With r²SCAN+U, we obtain for Cs4FeWO8 (space group P21/m) a density of 4.80 g/cm³ and an energy above the convex hull of competing phases of 25 meV per atom.